Computed values

SCAN run on LiNbO3-type ZnGeO3 (R3c) finished: calculated band gap = 2.26 eV
r2SCAN+SOC run on InAu₃Sb₂ (110) surface (I4/mmm), 5.6 Å film finished: work function = 4.53 eV
HSE06 run on Zn₆Cu₂Mn (010) surface (C2/m), 5.7 Å film (remark: not the ground state) finished: magnetic moment = 0.47 μB/atom
HSE06 run on Al₃Zn (110) surface (P4/mmm), 4.0 Å film (remark: doubtful: it includes the strain energy of another functional's geometry) finished: surface energy = 1.03 J/m2
LDA run on Sc2V2GeSi (P4mm) finished: density of states within about 0.4 eV of the Fermi level = 0.878 states/eV per atom, largest spin moment on one atom = 0.000 μB
r2SCAN run on HgCdOSe (100) surface (Pca2₁), 13.4 Å film finished: mean distance to the nearest neighbour = 2.282 Å, distance between the film's outermost nuclei = 12.12 Å, shortest distance between two atoms = 2.093 Å
PBEsol+SOC run on Al₂HgSeTe₃ (P1), neutral aluminum vacancy defect (site 1 of 2), 35-atom cell finished: net spin moment of the cell = 0.978 μB, largest spin moment on one atom = 0.262 μB, largest orbital moment on one atom, in size = 0.019 μB
N12 run on ZrIrGa2 (Cmcm) (remark: doubtful: it includes the strain energy of another functional's geometry) finished: formation energy = -0.82 eV/atom
HSE06 run on CaB4O7 (Pmn21), Cd substituting for B (site 2 of 2), 1 in 16 finished: lattice constant a = 10.92 Å, lattice constant b = 4.437 Å, lattice constant c = 4.269 Å, mean distance from the doped site to its 4 nearest neighbours = 2.145 Å, change in volume per atom = 6.633 %
HSE12 run on InSnTe, sheet finished: ionization potential = 5.23 eV
HSE06 run on Ti2Ni (I4/mcm), neutral N interstitial, 24-atom cell finished: density of states within about 0.4 eV of the Fermi level = 0.840 states/eV per atom
PBEsol run on In₃Mg₄ (P6₃/m), lead substitutional on magnesium (next to 9 In and 3 Mg), 1 in 16 finished: density of states within about 0.4 eV of the Fermi level = 0.440 states/eV per atom
PBEsol run on Ga₂Co₂Fe₂NbTa (P4̄m2) finished: calculated band gap = 0.00 eV
N12 run on AlPtO₄ (I4₁md) finished: density of states within about 0.4 eV of the Fermi level = 0.463 states/eV per atom
PBEsol run on Mg3Rh2PdIn3 (P-62m), neutral Mg-on-In antisite, 27-atom cell finished: density of states within about 0.4 eV of the Fermi level = 0.443 states/eV per atom
r2SCAN run on Al₅Ga₂N₇ (100) surface (C2/m), 9.1 Å film (remark: doubtful: the cells may differ in a second way, such as a distortion that only some of them made, so their differences needn't come from the stated change) finished: ionization potential = 5.07 eV